compound  symmetry  method  lowest optical phonon at the zone centre (negative if imaginary) [cm⁻¹]
tetragonal Ga5P4Sb  I-4m2, tetragonal  GFN1-xTB (tight binding)  36.38